Relaxed structures from a DFT study of interstitial Al at the 90° Shockley partial in Si (Fd-3m)

They can include metastable forms and reference structures, such as a clean host or a free molecule. Learned potentials proposed many of the starting structures, and made any amorphous part.

The defect in the dipole's cell (AlSi576, charge -1), relaxed in r2SCAN:
577
Lattice="18.8433 -18.9121 -0.0004 21.0148 18.9121 -0.0003 0 0 15.3992" pbc="T T T"
Si 16.465 -12.981 0.034
Si 23.089 -12.991 0.042
Si 18.68 -12.198 0.032
Si 25.259 -12.155 0.038
Si 11.926 -9.859 0.026
Si 7.476 -6.663 0.046
Si 9.705 -5.793 0.043
Si 30.707 3.342 0.044
Si 30.717 5.77 0.034
Si 32.945 6.653 0.038
Si 26.253 9.051 0.003
Si 28.494 9.849 0.029
Si 15.162 12.185 0.023
Si 21.756 12.208 0.031
Si 17.34 13.008 0.031
Si 23.972 12.995 0.041
Si 21.019 -16.153 0.089
Si 16.618 -15.338 0.069
Si 9.697 -3.376 0.064
Si 31.764 -2.862 0.089
Si 5.074 -2.751 0.099
Si 38.028 -0.427 0.131
Si 35.397 2.798 0.084
Si 8.652 2.899 0.127
Si 4.35 3.569 0.094
Si 17.249 15.363 0.069
Si 23.878 15.355 0.079
Si 19.443 16.133 0.073
Si 4.752 -0.393 0.246
Si 2.499 0.402 0.17
Si 35.779 0.401 0.174
Al 33.303 1.269 0.269
Si 31.206 -0.59 0.38
Si 9.096 0.62 0.526
Si 11.361 0.63 1.426
Si 29 -0.592 1.537
Si 15.736 -0.396 1.702
Si 26.422 -3.585 1.833
Si 13.147 -3.477 1.825
Si 19.893 -3.541 1.842
Si 28.633 -2.889 1.816
Si 15.445 -2.743 1.826
Si 22.126 -2.735 1.841
Si 22.378 -0.383 1.798
Si 17.994 0.396 1.774
Si 24.628 0.405 1.761
Si 18.279 2.745 1.827
Si 24.954 2.748 1.85
Si 11.778 2.912 1.786
Si 13.991 3.599 1.809
Si 20.514 3.551 1.845
Si 14.053 5.939 1.848
Si 15.296 -9.84 1.924
Si 21.948 -9.844 1.921
Si 28.522 -9.791 1.872
Si 17.527 -9.055 1.916
Si 24.142 -9.035 1.914
Si 30.734 -6.776 1.87
Si 17.557 -6.693 1.879
Si 24.16 -6.693 1.879
Si 13.083 -5.859 1.878
Si 19.789 -5.9 1.876
Si 26.363 -5.922 1.862
Si 27.256 3.477 1.855
Si 20.626 5.91 1.876
Si 27.329 5.855 1.894
Si 16.258 6.709 1.868
Si 22.86 6.699 1.888
Si 9.69 6.805 1.864
Si 16.279 9.054 1.903
Si 22.897 9.061 1.92
Si 11.906 9.819 1.872
Si 25.13 9.844 1.932
Si 18.476 9.859 1.915
Si 17.717 -16.145 2.011
Si 19.91 -15.349 2.009
Si 13.093 -13 1.976
Si 19.792 -12.994 1.964
Si 15.326 -12.21 1.957
Si 21.989 -12.198 1.96
Si 10.811 -9.034 1.953
Si 10.826 -6.627 1.956
Si 32.911 -5.957 1.953
Si 6.321 -5.891 1.976
Si 32.843 -3.619 2.008
Si 6.25 -3.518 2.012
Si 8.47 -2.651 2.024
Si 34.98 -2.738 1.989
Si 31.949 2.666 2.035
Si 5.448 2.769 2.03
Si 34.195 3.544 2.027
Si 7.574 3.664 2.038
Si 7.512 5.996 1.969
Si 29.593 6.61 1.951
Si 29.609 9.019 1.953
Si 18.44 12.214 1.95
Si 25.108 12.214 1.962
Si 20.642 12.997 1.962
Si 20.545 15.351 2.003
Si 22.741 16.149 2.01
Si 1.431 -0.401 2.086
Si 34.608 -0.377 2.128
Si 39.041 0.408 2.069
Si 5.818 0.422 2.196
Si 8.095 -0.312 2.384
Si 32.222 0.256 2.361
Si 12.371 -0.305 3.423
Si 27.996 0.304 3.522
Si 14.662 0.406 3.6
Si 12.024 -2.649 3.742
Si 19.067 -0.398 3.709
Si 25.711 -0.392 3.661
Si 21.316 0.409 3.727
Si 14.994 2.75 3.726
Si 10.777 3.762 3.737
Si 18.64 -9.842 3.846
Si 25.227 -9.822 3.843
Si 14.167 -9.054 3.846
Si 20.854 -9.048 3.841
Si 27.422 -9.045 3.801
Si 14.196 -6.672 3.808
Si 20.882 -6.69 3.805
Si 27.42 -6.726 3.789
Si 29.639 -6.047 3.788
Si 16.449 -5.904 3.799
Si 23.095 -5.886 3.801
Si 29.634 -3.743 3.76
Si 16.547 -3.541 3.758
Si 23.194 -3.53 3.769
Si 18.807 -2.751 3.763
Si 25.414 -2.74 3.754
Si 28.364 2.645 3.779
Si 21.598 2.76 3.769
Si 17.215 3.541 3.753
Si 23.86 3.546 3.779
Si 17.321 5.899 3.789
Si 23.966 5.908 3.81
Si 10.782 6.068 3.777
Si 12.999 6.747 3.777
Si 19.536 6.702 3.803
Si 26.222 6.671 3.823
Si 13.001 9.068 3.798
Si 19.569 9.061 3.836
Si 15.198 9.845 3.831
Si 21.786 9.849 3.848
Si 21.024 -16.152 3.941
Si 16.573 -15.346 3.925
Si 16.464 -12.988 3.887
Si 23.089 -12.991 3.891
Si 18.678 -12.201 3.883
Si 25.26 -12.155 3.888
Si 11.926 -9.853 3.879
Si 7.476 -6.663 3.895
Si 9.705 -5.793 3.893
Si 9.697 -3.376 3.914
Si 5.074 -2.751 3.948
Si 30.694 3.37 3.941
Si 4.353 3.569 3.945
Si 30.712 5.787 3.892
Si 32.943 6.661 3.897
Si 26.253 9.052 3.853
Si 28.494 9.848 3.878
Si 15.164 12.181 3.87
Si 21.756 12.208 3.882
Si 17.337 13.016 3.874
Si 23.972 12.996 3.891
Si 17.239 15.374 3.915
Si 23.878 15.355 3.929
Si 19.422 16.164 3.924
Si 31.767 -2.886 3.962
Si 37.953 -0.39 3.985
Si 2.503 0.404 4.017
Si 35.696 0.42 4.04
Si 35.374 2.771 3.952
Si 8.652 2.9 3.976
Si 4.754 -0.393 4.094
Si 31.25 -0.63 4.392
Si 9.095 0.621 4.376
Si 11.36 0.63 5.277
Si 29.026 -0.611 5.391
Si 15.735 -0.395 5.552
Si 22.4 -0.383 5.646
Si 17.993 0.397 5.623
Si 24.662 0.402 5.614
Si 11.778 2.912 5.636
Si 28.522 -9.791 5.724
Si 30.734 -6.776 5.724
Si 17.558 -6.692 5.729
Si 24.161 -6.692 5.73
Si 13.083 -5.858 5.728
Si 19.79 -5.9 5.726
Si 26.365 -5.922 5.713
Si 26.422 -3.585 5.686
Si 13.146 -3.476 5.676
Si 19.897 -3.54 5.692
Si 28.636 -2.901 5.672
Si 15.445 -2.742 5.676
Si 22.132 -2.734 5.692
Si 18.278 2.746 5.677
Si 24.96 2.747 5.701
Si 27.262 3.475 5.714
Si 13.99 3.6 5.658
Si 20.513 3.552 5.695
Si 14.053 5.939 5.698
Si 20.626 5.911 5.725
Si 27.334 5.855 5.745
Si 16.258 6.709 5.717
Si 22.861 6.699 5.738
Si 9.689 6.805 5.715
Si 11.904 9.819 5.723
Si 13.094 -13.017 5.822
Si 19.794 -12.994 5.813
Si 15.322 -12.211 5.806
Si 21.99 -12.197 5.81
Si 15.296 -9.841 5.775
Si 21.949 -9.843 5.771
Si 17.527 -9.055 5.766
Si 10.811 -9.029 5.806
Si 24.143 -9.035 5.764
Si 10.826 -6.624 5.807
Si 32.918 -5.976 5.804
Si 6.32 -5.891 5.825
Si 7.512 5.996 5.819
Si 29.593 6.622 5.809
Si 29.608 9.028 5.806
Si 16.28 9.053 5.751
Si 22.897 9.062 5.769
Si 25.13 9.844 5.781
Si 18.475 9.862 5.762
Si 18.438 12.218 5.795
Si 25.108 12.215 5.812
Si 20.64 13.004 5.807
Si 20.539 15.36 5.844
Si 17.711 -16.141 5.854
Si 19.906 -15.349 5.855
Si 32.861 -3.647 5.867
Si 6.25 -3.518 5.861
Si 34.991 -2.751 5.854
Si 8.469 -2.651 5.874
Si 1.428 -0.399 5.926
Si 39.038 0.412 5.903
Si 31.963 2.654 5.87
Si 5.449 2.769 5.88
Si 34.18 3.526 5.858
Si 7.575 3.664 5.889
Si 22.738 16.151 5.856
Si 34.64 -0.402 5.983
Si 5.818 0.422 6.045
Si 8.094 -0.312 6.234
Si 32.366 0.32 6.178
Si 12.371 -0.305 7.273
Si 28.061 0.292 7.416
Si 14.661 0.407 7.45
Si 25.753 -0.39 7.519
Si 27.426 -6.719 7.641
Si 29.644 -6.034 7.641
Si 16.45 -5.903 7.649
Si 29.652 -3.727 7.62
Si 16.548 -3.54 7.607
Si 23.202 -3.526 7.62
Si 18.808 -2.751 7.612
Si 25.424 -2.734 7.608
Si 12.024 -2.648 7.592
Si 19.07 -0.398 7.554
Si 21.323 0.409 7.57
Si 28.393 2.645 7.627
Si 14.994 2.751 7.576
Si 21.599 2.76 7.617
Si 17.215 3.543 7.603
Si 23.861 3.545 7.628
Si 10.777 3.761 7.587
Si 17.321 5.901 7.639
Si 10.781 6.067 7.627
Si 12.999 6.746 7.627
Si 13.002 9.067 7.648
Si 16.464 -12.989 7.735
Si 23.09 -12.99 7.741
Si 18.678 -12.201 7.731
Si 25.26 -12.153 7.738
Si 11.929 -9.854 7.728
Si 18.641 -9.841 7.696
Si 25.229 -9.819 7.694
Si 14.168 -9.052 7.696
Si 20.855 -9.046 7.691
Si 27.424 -9.04 7.652
Si 7.475 -6.659 7.746
Si 14.197 -6.671 7.658
Si 20.885 -6.688 7.656
Si 23.098 -5.882 7.651
Si 9.705 -5.79 7.743
Si 30.719 5.786 7.74
Si 23.967 5.907 7.658
Si 19.535 6.704 7.652
Si 26.223 6.671 7.672
Si 32.949 6.66 7.743
Si 19.568 9.064 7.684
Si 26.253 9.052 7.703
Si 15.2 9.838 7.682
Si 21.785 9.851 7.696
Si 28.493 9.854 7.729
Si 15.17 12.17 7.723
Si 21.754 12.211 7.729
Si 17.343 13.006 7.728
Si 23.97 12.997 7.74
Si 21.02 -16.151 7.787
Si 16.566 -15.348 7.768
Si 9.697 -3.374 7.764
Si 31.787 -2.87 7.798
Si 5.072 -2.751 7.797
Si 37.98 -0.388 7.83
Si 35.371 2.76 7.782
Si 8.653 2.899 7.826
Si 30.729 3.372 7.762
Si 4.351 3.569 7.793
Si 17.249 15.358 7.77
Si 23.876 15.357 7.776
Si 19.428 16.163 7.774
Si 4.75 -0.394 7.941
Si 2.497 0.403 7.862
Si 35.737 0.409 7.872
Si 31.353 -0.585 8.154
Si 9.096 0.62 8.226
Si 11.361 0.63 9.127
Si 29.131 -0.58 9.3
Si 15.736 -0.395 9.399
Si 26.445 -3.567 9.538
Si 13.147 -3.476 9.525
Si 19.897 -3.54 9.541
Si 28.661 -2.869 9.529
Si 15.445 -2.742 9.525
Si 22.132 -2.734 9.541
Si 22.402 -0.383 9.49
Si 17.995 0.397 9.469
Si 24.663 0.401 9.456
Si 18.279 2.747 9.525
Si 24.965 2.746 9.547
Si 11.778 2.912 9.486
Si 13.99 3.6 9.509
Si 20.514 3.552 9.543
Si 14.053 5.939 9.548
Si 15.296 -9.841 9.624
Si 21.951 -9.84 9.62
Si 28.522 -9.791 9.573
Si 17.527 -9.055 9.616
Si 24.146 -9.03 9.614
Si 30.735 -6.776 9.574
Si 17.559 -6.692 9.579
Si 24.168 -6.685 9.58
Si 13.083 -5.857 9.578
Si 19.79 -5.899 9.575
Si 26.373 -5.908 9.563
Si 27.268 3.473 9.554
Si 20.626 5.912 9.574
Si 27.335 5.853 9.593
Si 16.258 6.709 9.57
Si 22.861 6.699 9.586
Si 9.689 6.804 9.564
Si 16.28 9.053 9.606
Si 22.897 9.061 9.617
Si 11.905 9.819 9.572
Si 25.129 9.844 9.631
Si 18.477 9.858 9.614
Si 18.441 12.213 9.649
Si 17.709 -16.142 9.698
Si 19.905 -15.348 9.702
Si 13.098 -13.021 9.668
Si 19.795 -12.992 9.662
Si 15.323 -12.211 9.655
Si 21.99 -12.195 9.659
Si 10.812 -9.029 9.653
Si 10.826 -6.625 9.656
Si 32.919 -5.977 9.651
Si 6.319 -5.89 9.676
Si 32.866 -3.651 9.701
Si 6.249 -3.517 9.711
Si 34.996 -2.752 9.701
Si 8.469 -2.651 9.724
Si 31.97 2.652 9.708
Si 5.449 2.769 9.728
Si 34.185 3.52 9.696
Si 7.575 3.664 9.738
Si 7.512 5.996 9.669
Si 29.593 6.623 9.652
Si 29.608 9.028 9.653
Si 25.107 12.215 9.661
Si 20.641 13.003 9.658
Si 20.542 15.358 9.693
Si 22.74 16.151 9.707
Si 1.433 -0.399 9.779
Si 34.685 -0.397 9.815
Si 39.047 0.412 9.756
Si 5.816 0.421 9.893
Si 32.43 0.326 9.984
Si 8.093 -0.312 10.083
Si 12.373 -0.305 11.123
Si 28.01 0.297 11.251
Si 14.663 0.406 11.299
Si 12.024 -2.648 11.441
Si 19.07 -0.398 11.401
Si 25.721 -0.384 11.378
Si 21.32 0.409 11.415
Si 14.995 2.751 11.425
Si 10.777 3.762 11.437
Si 18.641 -9.841 11.545
Si 25.227 -9.822 11.543
Si 14.167 -9.054 11.545
Si 20.855 -9.047 11.54
Si 27.421 -9.044 11.5
Si 14.196 -6.672 11.507
Si 20.884 -6.688 11.505
Si 27.42 -6.726 11.49
Si 29.637 -6.047 11.492
Si 16.449 -5.904 11.498
Si 23.097 -5.882 11.5
Si 29.645 -3.745 11.469
Si 16.548 -3.54 11.456
Si 23.201 -3.526 11.469
Si 18.808 -2.751 11.461
Si 25.42 -2.731 11.456
Si 28.377 2.642 11.477
Si 21.6 2.76 11.465
Si 17.216 3.542 11.453
Si 23.862 3.545 11.474
Si 17.321 5.899 11.49
Si 23.967 5.907 11.508
Si 10.782 6.067 11.477
Si 13 6.747 11.477
Si 19.536 6.702 11.503
Si 26.223 6.67 11.521
Si 13.002 9.068 11.498
Si 19.569 9.061 11.536
Si 15.199 9.844 11.536
Si 21.786 9.848 11.546
Si 21.023 -16.152 11.633
Si 16.571 -15.348 11.616
Si 16.465 -12.99 11.583
Si 23.089 -12.991 11.591
Si 18.679 -12.201 11.581
Si 25.259 -12.155 11.588
Si 11.927 -9.856 11.575
Si 7.475 -6.662 11.596
Si 9.705 -5.792 11.593
Si 9.696 -3.375 11.614
Si 31.778 -2.888 11.623
Si 5.074 -2.751 11.647
Si 35.377 2.76 11.625
Si 30.707 3.371 11.584
Si 4.353 3.569 11.641
Si 30.714 5.786 11.583
Si 32.944 6.658 11.584
Si 26.253 9.051 11.552
Si 28.493 9.85 11.58
Si 15.166 12.179 11.577
Si 21.757 12.206 11.577
Si 17.342 13.007 11.58
Si 23.972 12.995 11.59
Si 17.249 15.36 11.617
Si 23.878 15.355 11.626
Si 19.43 16.16 11.624
Si 37.987 -0.392 11.684
Si 2.503 0.404 11.713
Si 35.745 0.414 11.722
Si 8.652 2.899 11.676
Si 31.217 -0.62 11.796
Si 4.754 -0.393 11.793
Si 9.095 0.62 12.076
Si 11.361 0.63 12.976
Si 29.055 -0.574 13.137
Si 15.737 -0.396 13.249
Si 22.381 -0.381 13.343
Si 17.996 0.396 13.319
Si 24.631 0.405 13.307
Si 11.778 2.912 13.336
Si 28.522 -9.79 13.422
Si 30.736 -6.776 13.423
Si 17.557 -6.694 13.428
Si 24.163 -6.69 13.429
Si 13.082 -5.859 13.427
Si 19.788 -5.9 13.425
Si 26.366 -5.915 13.412
Si 26.434 -3.576 13.384
Si 13.147 -3.477 13.375
Si 19.894 -3.541 13.39
Si 28.644 -2.87 13.367
Si 15.445 -2.743 13.375
Si 22.128 -2.734 13.389
Si 18.28 2.745 13.375
Si 24.956 2.747 13.399
Si 27.26 3.474 13.401
Si 13.991 3.6 13.358
Si 20.515 3.551 13.393
Si 14.053 5.939 13.397
Si 20.627 5.91 13.425
Si 27.331 5.853 13.444
Si 16.258 6.709 13.42
Si 22.861 6.698 13.436
Si 9.69 6.805 13.414
Si 11.906 9.819 13.423
Si 17.721 -16.144 13.541
Si 13.089 -13.02 13.512
Si 19.794 -12.993 13.512
Si 15.32 -12.217 13.502
Si 21.99 -12.197 13.51
Si 15.294 -9.845 13.474
Si 21.949 -9.842 13.47
Si 17.525 -9.057 13.466
Si 10.811 -9.033 13.502
Si 24.143 -9.033 13.463
Si 10.826 -6.627 13.506
Si 32.913 -5.956 13.503
Si 6.32 -5.891 13.526
Si 31.954 2.627 13.533
Si 34.183 3.519 13.535
Si 7.512 5.996 13.519
Si 29.593 6.613 13.502
Si 29.608 9.021 13.505
Si 16.279 9.054 13.456
Si 22.897 9.061 13.468
Si 25.13 9.843 13.481
Si 18.476 9.858 13.465
Si 18.441 12.213 13.5
Si 25.108 12.214 13.511
Si 20.644 12.994 13.506
Si 20.548 15.347 13.537
Si 19.912 -15.349 13.551
Si 32.854 -3.62 13.553
Si 6.249 -3.518 13.561
Si 34.998 -2.752 13.551
Si 8.469 -2.651 13.574
Si 1.441 -0.401 13.631
Si 34.649 -0.397 13.641
Si 39.057 0.411 13.601
Si 5.447 2.769 13.579
Si 7.574 3.664 13.588
Si 22.743 16.148 13.557
Si 32.268 0.22 13.684
Si 5.816 0.422 13.745
Si 8.093 -0.312 13.934
Si 12.373 -0.305 14.972
Si 27.959 0.302 15.071
Si 14.664 0.406 15.149
Si 25.688 -0.389 15.221
Si 27.423 -9.043 15.35
Si 27.421 -6.724 15.338
Si 29.638 -6.041 15.338
Si 16.448 -5.905 15.348
Si 23.094 -5.885 15.35
Si 29.636 -3.736 15.308
Si 16.547 -3.542 15.306
Si 23.194 -3.529 15.318
Si 18.806 -2.752 15.311
Si 25.412 -2.738 15.302
Si 12.024 -2.648 15.291
Si 19.064 -0.399 15.256
Si 21.311 0.409 15.271
Si 28.362 2.638 15.326
Si 14.995 2.75 15.275
Si 21.597 2.76 15.318
Si 17.217 3.541 15.303
Si 23.858 3.546 15.326
Si 10.777 3.762 15.286
Si 17.322 5.898 15.34
Si 10.782 6.067 15.327
Si 13 6.746 15.327
Si 13.002 9.066 15.348
Si 18.642 -9.839 15.395
Si 25.227 -9.821 15.392
Si 14.166 -9.056 15.394
Si 20.855 -9.046 15.39
Si 14.195 -6.674 15.357
Si 20.882 -6.689 15.354
Si 23.964 5.908 15.359
Si 19.536 6.701 15.353
Si 26.22 6.672 15.37
Si 19.569 9.06 15.386
Si 15.197 9.848 15.384
Si 21.786 9.849 15.397
